Computed values

Within DFT (r2SCAN), In3Ga3P2As4 (#6) is found to have a mean distance from In to its 4 nearest neighbours of 2.590 Å and a mean distance from Ga to its 4 nearest neighbours of 2.452 Å.

Within HSE06+D3, InAl2Se3 (C2/m) is found to have a mean distance from In to its 4 nearest neighbours of 2.659 Å.

InGaAl3As3Sb2 (C222) was studied in hybrid DFT (HSE06), where its mean distance from In to its 4 nearest neighbours equals 2.639 Å.

ordered Al0.75In0.25S (#6) was studied in DFT-PBEsol, where its mean distance from In to its 4 nearest neighbours equals 2.576 Å and its mean distance from Al to its 4 nearest neighbours equals 2.403 Å.

Sc2AlIn3Te8 (C2/m) was studied in DFT (r2SCAN), where its mean distance from In to its 4 nearest neighbours equals 2.927 Å and its mean distance from Al to its 4 nearest neighbours equals 2.820 Å.

InGa2AlP2As2 (#42) was studied in hybrid DFT (HSE06), where its mean distance from In to its 4 nearest neighbours equals 2.572 Å.

InGa3Al8As12 (#8) was studied in DFT (r2SCAN), where its mean distance from In to its 4 nearest neighbours equals 2.610 Å and its mean distance from Ga to its 4 nearest neighbours equals 2.465 Å.

Within DFT (r2SCAN), Ag2In2SeTe3 (C2) is found to have a mean distance from In to its 4 nearest neighbours of 2.768 Å.

In4SSeTe4 (#8) was studied in r2SCAN+D3(BJ), where its mean distance from In to its 4 nearest neighbours equals 2.795 Å.

Ag4AlIn3Se8 (#5) was studied in hybrid DFT (HSE06), where its mean distance from In to its 4 nearest neighbours equals 2.598 Å and its mean distance from Al to its 4 nearest neighbours equals 2.414 Å.

Within rev-vdW-DF2, AlInGa6Te6Se2 (Cm) is found to have a mean distance from In to its 4 nearest neighbours of 2.695 Å and a mean distance from Al to its 4 nearest neighbours of 2.504 Å.

Within hybrid DFT (HSE06), Ga6In2As7Sb (#8) is found to have a mean distance from In to its 4 nearest neighbours of 2.635 Å.

In2Se5 (#9) was studied in HSE06+D3, where its mean distance from In to its 4 nearest neighbours equals 2.624 Å.

Within DFT (r2SCAN), In5As2Sb3 (Cm) is found to have a mean distance from In to its 4 nearest neighbours of 2.764 Å.

Al3In2GaP4As2 (Cm) was studied in hybrid DFT (HSE06), where its mean distance from In to its 4 nearest neighbours equals 2.535 Å and its mean distance from Al to its 4 nearest neighbours equals 2.418 Å.

Within hybrid DFT (HSE06), In5GaP4As2 (Cm) is found to have a mean distance from In to its 4 nearest neighbours of 2.575 Å.

In3Ga5As7Sb (#6) was studied in DFT (r2SCAN), where its mean distance from In to its 4 nearest neighbours equals 2.648 Å.